Calculated properties

formula & system & theory & remark & binding energy E_b of the tungsten 4f7/2 level with respect to the Fermi energy after calibration to one experimental line [eV] & W 4f7/2 relative binding energy (substrate line set to zero) [eV] \\
\hline
bare W(110) surface & surface W atom (bonded to 10 W, and to Cl of the adsorbate; 0.1 Å above the adsorbate-free surface's top heavy atom; one of 2 alike) beside the adsorbed product of the step MoO2Cl2 → MoOCl2* + O*, coverage 0.88 per nm² & PBEsol ΔSCF on r²SCAN+rVV10 geometries & its lab check passed, but had no case like this; the product may have lower forms & 31.26 & -0.14 \\